Calculated properties

PBEsol run on Mo segregated at the Σ5 (210)[001] symmetric tilt grain boundary in bcc W, 1 solute atom per 0.90 nm² (remark: only its sign in r2SCAN was checked against measurements) finished: Rice-Wang change in the work of separation per solute atom (negative if embrittling) (solute left where the cleavage finds it) = -0.25 eV
r2SCAN run on reduced-density amorphous InGaZnO4 (ρ = 5.53 g cm⁻³), H atom (of a hydroxyl; nearest O at 0.970 and 2.29 Å; its O has Zn at 2.09 Å (which has 4 O), In at 2.11 Å (5 O), In at 2.27 Å (5 O)) at an O vacancy holding two H (charge +2; as one H on metal and a hydroxyl; the missing O was bonded to 1 In, 1 Ga and 1 Zn; nearest metals Zn at 1.9 Å, In at 2.1 Å, Ga at 2.7 Å, Zn at 3.4 Å and Zn at 3.4 Å) (remark: such values missed their lab check, which had only other elements; a learned potential made the glass) finished: quadrupole coupling C_Q of ²H = 0.286 MHz, field-gradient asymmetry η = 0.04
r²SCAN-D4//ωB97X-D3(BJ) run on gas-phase dissociative ionization e⁻ + GeH3(NEt2) → GeH2(NEt2) + H⁺ + 2 e⁻ (remark: not checked against measurements) finished: thermochemical threshold energy at 0 K = 16.77 eV
HSE06 run on O vacancy with Mg in place of Hf beside it near the interface of amorphous HfO2 on amorphous In2O3, z = 0.0 Å into amorphous HfO2, with z = 0 at interface 1 (remark: one site in one model; this method missed its lab check) finished: isotropic O-17 hyperfine coupling of the atom with the most spin (charge state +1) = -74.2 MHz
detailed balance with unit sticking on optB88-vdW//rev-vdW-DF2 run on atomic F adsorbed on Ru/Si-terminated CsCl-type RuSi(110) (remark: the same calculation in rev-vdW-DF2 missed its lab check on binding energies) finished: log10 of the desorption rate constant in s⁻¹ (200 °C) = -36.1, log10 of the desorption rate constant in s⁻¹ (300 °C) = -27.3, log10 of the desorption rate constant in s⁻¹ (400 °C) = -21.1
r²SCAN+rVV10 run on amorphous SiO2 with 4.1 OH per nm², reaction Ru(PhEt)(Et-chd) → Ru(PhEt)* + Et-chd (Ru(PhEt)(Et-chd) = (1-ethyl-1,4-cyclohexadiene)(ethylbenzene)ruthenium) at a full inhibitor layer of (dimethylamino)trimethylsilane (bound by SiMe3(NMe2) + H* → SiC3H9* + C2H7N; 2.8 per nm²), less one molecule per cell,, 1.45 nm² cell (remark: not checked against measurements; from a constrained structure, not a true saddle; one patch of a glass that a learned potential made; the constraint may raise the top; the slab has a lower form; the top is only rough) finished: transition-state energy (relative to the separated reactants) = 2.46 eV, activation barrier (from the adsorbed state) = 3.32 eV, shift of the transition-state energy by the inhibitor (inhibited less uninhibited surface, each at its best site) = 2.16 eV
HSE06 + transition-state theory with a kT/h prefactor run on twofold-coordinated N with a dangling bond (bonded to two Si) near the Si2N2O/Si(001) interface, 0.9 Å into the amorphous Si2N2O from interface 1, total charge +1, reaction: N-H + H in a bond of the channel → bare N + H2 (remark: one path at one site in one model; the atom ends bonded to another, not bare; a route with other bond changes is lower; an end point may not be fully relaxed; more than one step, with one saddle converged; not checked against measurements) finished: log10 of the zero-point-corrected reverse rate per second (at 125 °C) = -0.7, log10 of the zero-point-corrected reverse rate per second (at 400 °C) = 5.1
r²SCAN+rVV10 run on clean Si(001)-2×1, with one Sb atom in the nearest like top site that isn't bonded to the site, reaction Si2H6(g) → Si2H5* + H* (dissociative adsorption) at the two atoms of one dimer (bare Si and bare Si), 2.36 nm² cell (remark: this method missed its lab check on barriers) finished: activation barrier (from the adsorbed state) = 0.16 eV, transition-state energy (relative to the separated reactants) = -0.43 eV, reverse barrier = 2.18 eV, overall barrier (largest rise from any state to a later one) = 0.16 eV
DD-r²SCAN run on zinc-blende Si0.5Ge0.5 (F-43m, No. 216), Si self-interstitial, ordered alloy, total magnetic moment 0 μB for q = +2 and 1 μB for q = +1 (remark: it has rearranged away from the named sites; one charge is never the lowest (negative U)) finished: mass-weighted displacement ΔQ between the charge states (+2/+1) = 7.49 amu^½ Å, largest displacement of an atom between the charge states (+2/+1) = 0.69 Å
HSE06-D3(BJ)//r²SCAN+rVV10 run on Ge(100)-(2×1), with one Cl on each dimer atom, etch step Cl2(g) → Cl (held as an anion, near the surface but with no covalent bond to it) + Cl (on the site's own Ge and its neighbour Ge), with the surface's Ge-Ge parted (the first reaction of Cl2 near the Ge-Ge back bond of (*Ge)2(*GeCl)GeCl), 1.28 nm² cell (remark: not checked against measurements) finished: adsorption energy before reaction (negative if bound) = -0.20 eV, reaction energy (from the separated reactants to the product) = 0.08 eV
non-spin-polarized r²SCAN+rVV10//rev-vdW-DF2 run on reaction SiOCH(CH2N(CH3)2)(CH3)* → dmap* + Si* on NiSi(111), dmap: 1-dimethylamino-2-propoxide (remark: the same calculation in rev-vdW-DF2 missed its lab check; these minima needn't be the lowest) finished: forward barrier from the local minimum just before the transition state = 0.024 eV, reverse barrier from the local minimum just after the transition state = 1.068 eV
transition-state theory on r²SCAN+rVV10 run on amorphous Si2N2O with 1.7 NH2, 3.4 OH and 3.4 NH per nm², reaction O-H* + AsH3 → O-AsH2* + H2, 1.18 nm² cell, gas at 10 Pa (remark: this method missed its lab check on sticking probabilities; its edge-sharing tetrahedra may be unusually reactive; one patch of a glass that a learned potential made; the slab has a lower form; with estimated vibrations) finished: log10 of the net rate per site in s⁻¹, ignoring competing reactions (150 °C) = -25.6, log10 of the net rate per site in s⁻¹, ignoring competing reactions (250 °C) = -20.5, log10 of the net rate per site in s⁻¹, ignoring competing reactions (350 °C) = -17.1, log10 of the net rate per site in s⁻¹, ignoring competing reactions (450 °C) = -14.6
r²SCAN+rVV10 run on polar o-phase (Pca21) Hf0.5Zr0.5O2 (100) film with 4 layers of metal ions and vacuum on both sides, polar c axis, layer-by-layer Hf/Zr ordering, 2 adsorbed H2O per face per 26 Å² surface unit cell (remark: the same calculation in HSE06 missed its lab check; sensitive to the arrangement of H; the k-mesh can miss a band edge) finished: ionisation energy (from the bulk band edge, polarization's positive face) = 6.07 eV, ionisation energy (from the bulk band edge, polarization's negative face) = 6.38 eV
r2SCAN run on amorphous In-Zn oxide (In:Zn = 1:1), O atom (bonded to 3 In and 1 Zn at 2.00 to 2.35 Å), defect-free, quenched sample 2 (remark: such values missed their lab check; a learned potential made the glass) finished: quadrupole coupling C_Q of ¹⁷O = 1.92 MHz, field-gradient asymmetry η = 0.67
DD-RSH-CAM run on cubic CeO2, interstitial Mo (remark: a lower state may be missing; less sure for a partly filled d or f shell; r2SCAN misplaces the host's 4f levels; a charge may not be stable; this method missed its lab check) finished: transition level above valence band (+4/+3) = 2.27 eV, transition level below conduction band (+4/+3) = 2.87 eV, transition level above valence band (+3/+2) = 2.39 eV, transition level below conduction band (+3/+2) = 2.75 eV
r²SCAN+rVV10 run on Rh(111) with Ag in a quarter of its top layer (remark: the slab's magnetism may be an artefact; the added element's arrangement is assumed) finished: work function = 5.1 eV
rev-vdW-DF2 run on SiClCH3 adsorbed on Si-terminated t-WSi2(112) finished: net Bader charge on the adsorbate = 0.09 e, work function change on adsorption (one adsorbate per 1.24 nm²) = 0.01 eV, highest harmonic wavenumber of the adsorbate = 3025 cm-1
HSE06 on r²SCAN+rVV10 geometries run on monoclinic (P21/c) ZrO2 with Gd on 12.5% of the cation sites and Ta on 12.5% of the cation sites, stress-free, one quasi-random Zr24Gd4Ta4O64 cell (remark: not checked against measurements; 4f levels left out) finished: calculated band gap (counting any defect levels) = 5.0 eV
r²SCAN+rVV10 run on β-Si3N4(0001) terminated with 6.0 NH2 and 6.0 NH per nm², at an adsorbed HCl coverage of 4.0 per nm², in-plane supercell area: 1.50 nm2 finished: shift of the vacuum level from the unmodified surface (against the potential deep in the slab) = 1.94 eV
r2SCAN run on hexagonal gallium nitride GaN (P63mc, No. 186), wurtzite-type, stretched along [2-1-13] with transverse and shear stresses relaxed to zero finished: volume change (at 1% tensile strain) = 0.5 %, volume change (at 2.5% tensile strain) = 1.2 %, volume change (at 5% tensile strain) = 2.4 %, volume change (at 7.5% tensile strain) = 3.6 %, volume change (at 10% tensile strain) = 4.8 %, volume change (at 12.5% tensile strain) = 6.0 %
dielectric-dependent range-separated hybrid r²SCAN run on C substituting for Se beside an empty Se site in the other Se sublayer of an unsupported 2H-WSe2 monolayer (remark: a charge is only barely stable) finished: most stable charge with Fermi level in mid gap = 0.00 e, highest stable charge = 1 e, lowest stable charge = -1 e
r²SCAN+rVV10 run on P21/c ZrO2, epitaxial constraint: polar phase (011), biaxial strain -3%, orientation chosen by lowest energy for this phase finished: monoclinic angle = 97.8 degrees, volume per cation site = 35.41 Å³, mean in-plane stress (positive if tensile) = 1.0 GPa
r2SCAN run on Ir atom dissolved interstitially in amorphous W39Si23N38, seeded in the largest open-volume sites and relaxed, site-averaged (remark: not checked against measurements; a learned potential made the glass; the glass settled further at some sites) finished: solution energy (against bulk Ir) = 0.40 eV
r²SCAN+rVV10 run on H/Si(100)-(2×1) at 1 ML coverage (one H on each dimerized Si), gain peak (mostly the antisymmetric C-H stretch of CH3 bonded to N; the lower in wavenumber of 2 such) in the infrared difference spectrum (after less before, reacting groups only, field normal to the surface, 20 cm-1 line width) of the step Si-H* + HfCp(NMe2)3 → Si-Hf(C5H5)(NMe2)2* + HNMe2, slab model with a cell area of 1.2 nm² (remark: the product may have lower forms) finished: harmonic wavenumber = 2985 cm-1
HSE06-D3(BJ)//r²SCAN+rVV10 run on ZnF2(110), reaction Zn* + 2 F* + 2 Ga(NMe2)3(g) → Zn vacancy + Zn(NMe2)2(g) + 2 GaF(NMe2)2(g) at a top Zn atom (originally bonded to 5 F), 1.65 nm² cell (remark: r2SCAN+rVV10 missed its lab check on which materials etch) finished: overall reaction energy per atom removed = 3.41 eV
PBE0-D3(BJ) on r²SCAN+rVV10 geometries run on amorphous SiC:H with a hydrogen content of 42 at.% (simulation cell Si40C44H60), reaction Si-H + H2 → Si-H + H2 of one molecule with one Si-H bond, at the bond with the most stable TS found (remark: barely checked against measurements; the glass is a bond-switching model; probably about 0.2 eV too low, to judge by coupled cluster on molecules) finished: activation barrier (from the molecule's lowest state beside the bond) = 2.35 eV
r²SCAN with semicore states run on In-Zn-O in the amorphous phase (In:Zn at. ratio 1:3), O atom (bonded to 2 In and 2 Zn at 1.89 to 2.26 Å), defect-free, melt-quenched sample 3 (remark: such values missed their lab check; a learned potential made the glass) finished: quadrupole coupling C_Q of ¹⁷O = 2.24 MHz
transition-state theory with Eckart tunneling on r²SCAN-D4//ωB97X-D3(BJ) run on gas-phase addition pathway from MoO2Cl2 + N2H4 to MoO(NH2NH)(OH)Cl2 (remark: not checked against measurements; may be far slower at low pressure) finished: log10 of the rate constant in cm³ molecule⁻¹ s⁻¹ (100 °C, high-pressure limit) = -20.7, log10 of the rate constant in cm³ molecule⁻¹ s⁻¹ (200 °C, high-pressure limit) = -19.6, log10 of the rate constant in cm³ molecule⁻¹ s⁻¹ (300 °C, high-pressure limit) = -18.8, log10 of the rate constant in cm³ molecule⁻¹ s⁻¹ (400 °C, high-pressure limit) = -18.2
rev-vdW-DF2 run on the reaction Al(Me-amd)(C2H5)* → Al(C2H5)* + Me-amd* on Al/Ir-terminated IrAl(110), Me-amd: N,N'-dimethylacetamidinate (remark: the saddle has no imaginary mode on a rigid slab) finished: Al-N distance in the transition state (breaking bond) = 3.06 Å, net Bader charge on the adsorbate in the transition state = 0.61 e, zero-point correction to the forward barrier = -0.02 eV
r²SCAN ΔSCF on r²SCAN+rVV10 geometries run on (-111)-oriented monoclinic HfO2 after surface hydroxylation (2.3 × 10¹⁴ terminal and 2.3 × 10¹⁴ bridging OH groups/cm²), Cl atom (bonded to Al) of intact adsorbed AlCl3, coverage = 0.76/nm2 (remark: not checked against measurements) finished: core-level Cl 2p3/2 binding-energy shift (relative to Cl bonded to Al in gaseous AlCl3) = -3.51 eV, initial-state part of the Cl 2p3/2 shift (relative to Cl bonded to Al in gaseous AlCl3) = -2.41 eV, final-state (screening) part of the Cl 2p3/2 shift (relative to Cl bonded to Al in gaseous AlCl3) = -1.10 eV
HSE06 on r²SCAN geometries run on In-Zn-O in the amorphous phase (In:Zn at. ratio 1:5), O atom (bonded to 1 In and 3 Zn; 2.85 Å from the defect) at interstitial H (charge -1; as H on metal; nearest metals Zn at 1.6 Å, Zn at 1.9 Å, Zn at 2.4 Å, Zn at 2.4 Å and Zn at 2.9 Å) (remark: such values missed their lab check; a learned potential made the glass; usually not the lowest form at this charge) finished: quadrupole coupling C_Q of ¹⁷O = -2.82 MHz
B3LYP-D4/C-PCM run on first transition state in the aqueous cleavage of the Si-N bond of Si(OH)3-NHSiH3 (a cluster model of silicon nitride) by H2O2 (keeping its O-O bond), 3 further explicit waters, etchant at 1 mol/L, associative path; at this point: Si-O forms and H transfer finished: Si-N distance (bond to the leaving group) = 1.750 Å, magnitude of the imaginary frequency = 350 cm-1, Si-O distance (forming bond) = 2.009 Å, angle between the forming bond and the bond to the leaving group = 81 degrees